According to HSE03, HfTaNbMo3 [Cmm2] (on the lattice of TiTaNbMo3) has an electronic density of states near the Fermi level (within about 0.2 eV) of 0.737 states/eV per atom.

At the r2SCAN-L level, B11 TiCu (under biaxial strain of +3% in the (110) plane) shows an electronic density of states near the Fermi level (within about 0.2 eV) of 0.628 states/eV per atom, a Fermi velocity averaged over the Fermi surface of 3.717 10⁵ m/s, a strain energy per atom of 18.60 meV/atom and a mean in-plane stress σ$_∥$ (positive = tensile) of 6.826 GPa.

According to DFT-LDA, orthorhombic MnIr$_2$ [Cmmm] has an electronic density of states near the Fermi level (within about 0.2 eV) of 1.127 states/eV per atom, a spin polarisation near the Fermi level of -5.09 % and a max. atomic spin moment m$_s$ of 0.528 Bohr magnetons.

According to SOGGA11, hexagonal SrIn$_5$ [P6/mmm] has an electronic density of states near the Fermi level (within about 0.2 eV) of 0.511 states/eV per atom.